DFT results

When TaCo<sub>2</sub>B<sub>4</sub> (space group Immm) is calculated with PBEsol, the Debye temperature from elastic constants is 750.5 K.